DFT results

Calculations on ZrAuCd (P-62m) with r²SCAN yield a largest atomic moment of 0.31 μB, a magnetisation of 0.11 T, a size of the spin polarisation at Fermi level of 39 % and a lead of parallel spins over the best other order of 5 meV per magnetic atom. With r²SCAN, we obtain for GdLu2Co6 (P-1) a largest atomic moment of 7.31 μB, a magnetisation of 0.01 T, a size of the spin polarisation at Fermi level of 32 % and a lead of parallel spins over the best other order of -43 meV per magnetic atom. Calculations on CsNiAsO4 (R-3) with r2SCAN+U yield a largest atomic moment of 1.72 μB, a magnetisation of 0.00 T and a lead of parallel spins over the best other order of -5 meV per magnetic atom. Calculations on Fe2SiO4 (P21/m) with r2SCAN+U yield a largest atomic moment of 3.45 μB, a magnetisation of 0.00 T and a lead of parallel spins over the best other order of -26 meV per magnetic atom. Measurements on Fe2SiO4 (fayalite, Pnma) find an ordered moment of 3.88 μB (for Fe, 10 K, M1 site, canted, neutron diffraction). Calculations on CrAsO4 (Imma) with r2SCAN+U (remark: the magnetic order is undecided) yield a largest atomic moment of 2.44 μB, a magnetisation of 0.15 T and a lead of parallel spins over the best other order of -2 meV per magnetic atom. Calculations on KMnF5 (P4/mmm) with r²SCAN yield a largest atomic moment of 2.38 μB, a magnetisation of 0.00 T and a lead of parallel spins over the best other order of -11 meV per magnetic atom. Calculations on CaCoF4 (I41/a) with r2SCAN+U yield a largest atomic moment of 2.60 μB, a magnetisation of 0.00 T and a lead of parallel spins over the best other order of -2 meV per magnetic atom. Calculations on NiMnAl2O6 (R3) with r2SCAN+U yield a largest atomic moment of 2.62 μB, a magnetisation of 0.13 T and a lead of parallel spins over the best other order of -48 meV per magnetic atom. With r2SCAN+U+rVV10, we obtain for MoN2Cl4 (I4/m) a largest atomic moment of 1.06 μB, a magnetisation of 0.00 T and a lead of parallel spins over the best other order of -9 meV per magnetic atom. Calculations on Gd2ThSi6 (P6/mmm) with r²SCAN yield a largest atomic moment of 7.11 μB, a magnetisation of 0.00 T, a size of the spin polarisation at Fermi level of 0.0 % and a lead of parallel spins over the best other order of -33 meV per magnetic atom. With r²SCAN, we obtain for NaCuFe2S4 (I-42m) a largest atomic moment of 3.41 μB and a magnetisation of 0.00 T. Calculations on MnRhRuO6 (P42nm) with r²SCAN yield a largest atomic moment of 2.42 μB, a magnetisation of 0.26 T, a size of the spin polarisation at Fermi level of 70 % and a lead of parallel spins over the best other order of 29 meV per magnetic atom. With r²SCAN, we obtain for GdRuB4 (Cmmm) a largest atomic moment of 6.94 μB, a magnetisation of 0.00 T, a size of the spin polarisation at Fermi level of 0.0 % and a lead of parallel spins over the best other order of -1 meV per magnetic atom. With r2SCAN+U, we obtain for Sr4MnO5 (R3m) a largest atomic moment of 3.80 μB, a magnetisation of 0.00 T and a lead of parallel spins over the best other order of -56.6 meV per magnetic atom. Calculations on Mg3Cr2ReO8 (P-4m2) with r²SCAN yield a largest atomic moment of 2.26 μB, a magnetisation of 0.00 T and a lead of parallel spins over the best other order of -159 meV per magnetic atom. Calculations on CrSeCl (P3m1) with r²SCAN (remark: the magnetic order is undecided) yield a largest atomic moment of 2.95 μB, a magnetisation of 0.51 T and a lead of parallel spins over the best other order of 0.0 meV per magnetic atom.